DFT results

## a-InGaZnO (In:Ga:Zn = 2:2:1), Ga atom (bonded to 4 O at 1.80 to 1.87 Å), quenched sample no. 2, free of defects
r2SCAN meta-GGA results
remark: such values missed their lab check; a learned potential made the glass; the sign means little, as η is near 1
C_Q (e²qQ/h) of ⁷¹Ga: 14.6 MHz
asymmetry parameter of the nuclear quadrupole interaction: 0.92

## bilayer-stepped 4H-SiC(0001):H surface, reaction Al(CH3)3(g) + H* → Al(CH3)2* + CH4(g) (exchange with a surface group; the two bonds swap partners) at a surface C atom at a step's edge, surface supercell of 2.62 nm²
r2SCAN+rVV10 results
change in activation energy on including ZPE, with the adsorbed state as the initial state: -0.08 eV
ZPE contribution to the saddle-point energy relative to the separated reactants: -0.04 eV
ZPE correction to the adsorption energy of the unreacted adsorbed state: 0.05 eV
zero-point energy correction to the reaction energy from the separated reactants to the separated products: 0.03 eV